First-principles data

amorphous InGaZnO4, O atom (bonded to 1 In, 1 Ga and 2 Zn; 3.96 Å from the defect) at interstitial H (charge +1; as a hydroxyl; nearest metals Ga at 2.4 Å, Ga at 2.5 Å, Zn at 2.7 Å, Ga at 3.0 Å and Ga at 3.1 Å) by HSE06 on r²SCAN geometries (remark: such values missed their lab check; a learned potential made the glass) -> electric quadrupole coupling constant C_Q of the O-17 nucleus 3.15 MHz